We ran LAK on In<sub>2</sub>Ga<sub>2</sub>Sb<sub>3</sub>As (R3m) (remark: doubtful: it includes the strain energy of another functional's geometry) and found that its formation energy is -0.31 eV/atom.